1. Fe3TeO6 (R-3): DFT-PBEsol (remark: not the ground state) volume per atom 11.2 Å³ per atom
2. Mg₃SSeTe (P3m1, no. 156): DFT (r2SCAN) volume per atom 27.2 Å³ per atom